## Ba₂AuCuAs₂ [P6̄m2]
vdW-DF-C09 results
density of states within about 0.2 eV of the Fermi energy: 0.099 states/eV per atom

## Sc₃O [P6₃22]
PBEsol results
density of states within about 0.2 eV of the Fermi energy: 1.413 states/eV per atom
VRH shear modulus G: 52.30 GPa
Young's modulus E in the Hill approximation: 131.5 GPa
single-crystal elastic constant C11: 157.2 GPa
single-crystal elastic constant C12: 62.36 GPa
single-crystal elastic constant C13: 50.48 GPa